Calculated properties

formula  case  method  result
polar orthorhombic (Pca21) Hf0.5Zr0.5O2 with Mg on 3.12% of the cation sites and compensating vacancies on 1.56% of the O sites  (111) film at -2% biaxial strain, one quasi-random Zr16Hf15MgO63 cell  r²SCAN+rVV10  average Bader charge of Mg 1.77 e; average Bader charge of Hf 2.72 e; average Bader charge of Zr 2.69 e; average Bader charge of O -1.36 e
polar o-HfO₂ with 3.12% of the cations replaced by Mg and 1.56% of the O sites left vacant as compensation  (111) film at +2% biaxial strain, one quasi-random Hf31MgO63 cell  r²SCAN+rVV10  average Bader charge of Mg 1.77 e; average Bader charge of Hf 2.73 e; average Bader charge of O -1.37 e
monoclinic (P21/c) ZrO2 with Mg on 3.12% of the cation sites and compensating vacancies on 1.56% of the O sites  clamped to the polar phase's (001) plane at -1% biaxial strain, in its own lowest orientation, one quasi-random Zr31MgO63 cell  r²SCAN+rVV10  average Bader charge of Mg 1.77 e; average Bader charge of Zr 2.68 e; average Bader charge of O -1.34 e